- Ba7FeNb4V4O24 in C2: HSE06 volume 13.1 Å3/atom
- Ba₁₁Sr₄AgO₁₆ in I4/mmm: r2SCAN0 theoretical VBM–CBM gap 2.04 eV
- thorium titanate in C2/c: r²SCAN electronic part of the relative permittivity at the r²SCAN level 5.24
- Cd2GeSe4 in I-42m, (101) surface: the study of adsorption in HSE06+D4 (starting from r2SCAN's structures) hydrogen adsorption energy E_ads at the HSE06-D4 level 0.96 eV
- Y₂Rh₃Sn₅ in Cmc2₁: r²SCAN theoretical VBM–CBM gap 0.00 eV [measured: band gap 0 eV (metallic, no gap)]
- ordered Mg₀.₅Cd₀.₅O in R-3m, Cl interstitial (Clᵢ): r²SCAN (remark: with one O atom pushed out of its site) change in cell volume induced by one extra chlorine atom 32.5 Å³
- CdAlSbTe(100) slab in Pmn2₁, against: water: band alignment in G0W0 (on r2SCAN's bands) E_vac − E_VBM at the G0W0 level 5.96 eV, electron affinity from one-shot GW 4.03 eV, CBM energy above the H⁺/H₂ redox level at pH 7 (G₀W₀) 0.00 eV, hole driving force for water oxidation (G0W0, pH 7) 0.71 eV, G0W0 limiting driving force for water splitting at pH 7 0.00 eV
- CuPbAs in P-6m2: r²SCAN (remark: with spin-orbit coupling) E_compound − E_competing phases 48 meV per atom
- CoRh₄ in R-3m: r²SCAN magnetic moment per atom 0.48 μB/atom
- NaAl(AsO4)F in C2/c: TASK theoretical TASK band gap indirectness (E_dir − E_g) 0.00 eV
- CaCu2Al3 in P6/mmm: r²SCAN bulk modulus B_0 89 GPa
- aluminum tantalate in I4₁md: r²SCAN modulus of rigidity 129 GPa, tensile modulus 328 GPa
- Ca₂BiF₂ in I4/mmm: r²SCAN ρ 5.36 g/cm^3, E_compound − E_competing phases -10 meV per atom, atomisation energy per atom 4.58 eV/atom, electronic density of states at the Fermi level N(E_F) 0.12 per eV per atom
- La₃Sc₅O₁₂ in Ia-3d, Co on the Sc site (CoSc): r2SCAN, against HSE06's band edges donor depth below E_c 3.16 eV, acceptor level position above E_v 2.96 eV, depth ΔE of the deepest defect level from the closer of E_c and E_v 2.26 eV
- Mn₅Ni in Amm2: r²SCAN modulus of rigidity 58 GPa, tensile modulus 144 GPa
- BaO3 in Aea2: HSE06 with spin-orbit coupling where it matters, at 300 K density of states effective mass for electrons m_de with the HSE06 hybrid functional 1.16 mₑ